Simulation summary

compound	system	functional	remark	thermochemical threshold at 0 K [eV]
gas-phase dissociative ionization e⁻ + AlF3(NCMe) → AlF3⁺ + MeCN + 2 e⁻	NCMe: acetonitrile	CCSD(T)//ωB97X-D3(BJ)	not checked against measurements	15.90
gas-phase ion-pair formation e⁻ + GeH3(NEt2) → GeH2(NEt2)⁺ + H⁻ + e⁻	-	ωB97M-V//ωB97X-D3(BJ)	not checked against measurements	8.86
gas-phase dissociative ionization e⁻ + PhPO3H2 → Ph + PO(OH)2⁺ + 2 e⁻	parent molecule: phenylphosphonic acid	r2SCAN-D4//ωB97X-D3(BJ)	not checked against measurements	12.16
gas-phase dissociative ionization e⁻ + Zr(NH2)2(NMe2) → Zr(NH2)2⁺ + NMe2 + 2 e⁻	-	CCSD(T)//ωB97X-D3(BJ)	not checked against measurements	10.16
dissociative electron attachment to gas-phase MoOBr4 yielding MoBr4⁻ + O	-	PBE0-D3(BJ)//ωB97X-D3(BJ)	not checked against measurements	1.57
gas-phase dissociative ionization e⁻ + SeCl(NMe2) → Se(NMe2)⁺ + Cl + 2 e⁻	-	B2GP-PLYP-D3(BJ)//ωB97X-D3(BJ)	not checked against measurements	10.13
the gas-phase dissociative ionization e⁻ + SiMe3(acac) → SiMe2(acac)⁺ + CH3 + 2 e⁻	acac: acetylacetonato	B2GP-PLYP-D3(BJ)//ωB97X-D3(BJ)	not checked against measurements	7.19
the gas-phase dissociative ionization e⁻ + ZnH(vinyl) → ZnH⁺ + C2H3 + 2 e⁻	-	CCSD(T)//ωB97X-D3(BJ)	not checked against measurements	11.40
gas-phase dissociative electron attachment e⁻ + Mo(MeCp) → Mo⁻ + MeCp	-	PBE0-D3(BJ)//ωB97X-D3(BJ)	not checked against measurements	1.73
the gas-phase dissociative ionization e⁻ + MoH6 → MoH5⁺ (rearranged) + H + 2 e⁻	-	r2SCAN-D4//ωB97X-D3(BJ)	not checked against measurements	10.23
the gas-phase ion-pair formation e⁻ + AlFBr → AlF⁺ + Br⁻ + e⁻	-	r2SCAN-D4//ωB97X-D3(BJ)	not checked against measurements	8.67
gas-phase DEA channel GeCl3(NSi2H6) + e⁻ → GeCl3⁻ + NSi2H6	-	B2GP-PLYP-D3(BJ)//ωB97X-D3(BJ)	not checked against measurements	0.18
gas-phase ion-pair formation e⁻ + Ta(OMe)5 → Ta(OMe)4⁺ + OCH3⁻ + e⁻	-	B2GP-PLYP-D3(BJ)//ωB97X-D3(BJ)	not checked against measurements	7.37
the gas-phase dissociative electron attachment e⁻ + MoO2Cl → MoOCl⁻ + O	-	B2GP-PLYP-D3(BJ)//ωB97X-D3(BJ)	not checked against measurements; a ground state's spin is unsure	5.04
electron-induced dipolar dissociation of gaseous GaH(NH2) into H⁻ and Ga(NH2)⁺	-	B2GP-PLYP-D3(BJ)//ωB97X-D3(BJ)	not checked against measurements	9.25
gas-phase dissociative electron attachment e⁻ + B(OiPr)2 → B(OiPr) + OiPr⁻	-	B2GP-PLYP-D3(BJ)//ωB97X-D3(BJ)	not checked against measurements	1.99
the gas-phase dissociative electron attachment e⁻ + BH2(CF3) → BH2 + CF3⁻	-	ωB97M-V//ωB97X-D3(BJ)	not checked against measurements	2.66
ionizing electron–MgF(OH) collision producing MgF + OH⁺ + 2e in the gas phase	-	r2SCAN-D4//ωB97X-D3(BJ)	not checked against measurements	17.43
gas-phase dissociative ionization e⁻ + MoO2Cl(OiPr) → MoOCl(OiPr) + O⁺ + 2 e⁻	-	r2SCAN-D4//ωB97X-D3(BJ)	not checked against measurements	20.35
dissociative electron ionisation of an isolated (COF)2 molecule giving neutral OCFCO, F⁺ and 2 outgoing electrons	parent molecule: oxalyl fluoride	ωB97M-V//ωB97X-D3(BJ)	-	22.40
dissociative electron attachment to gas-phase NiO2 yielding NiO⁻ + O	-	CCSD(T)//ωB97X-D3(BJ)	not checked against measurements; a ground state's spin is unsure	1.24
gas-phase DEA reaction C2HF + e⁻ → C2H + F⁻	parent molecule: fluoroacetylene	PBE0-D3(BJ)//ωB97X-D3(BJ)	not checked against measurements	2.43
gas-phase dissociative electron attachment e⁻ + Sc(MeCp) → Sc + MeCp⁻	-	r2SCAN-D4//ωB97X-D3(BJ)	not checked against measurements	2.33
gas-phase ion-pair formation e⁻ + Sc(SiMe3)Cl2 → Sc(SiMe3)Cl⁺ (rearranged) + Cl⁻ + e⁻	-	B2GP-PLYP-D3(BJ)//ωB97X-D3(BJ)	not checked against measurements	7.61